Task: estimate the Boltzmann equation in r²SCAN result for ZnGa2GeN4 (Pmc21).
Answer: wave-like tunneling fraction of the lattice thermal conductivity at 300 K from the Boltzmann transport equation with r2SCAN 0.81 %, ratio of κL in the most conductive direction to that in the least conductive at 300 K (Boltzmann transport, r²SCAN) 1.01, lattice thermal conductivity along the least conductive direction at 300 K (r2SCAN) 72.7 W m-1 K-1, average phonon broadening relative to mode frequency at 300 K from the BTE with the r2SCAN functional 0.42 % and lattice thermal conductivity (κxx + κyy + κzz)/3 at 300 K (r2SCAN, BTE) 72.97 W m-1 K-1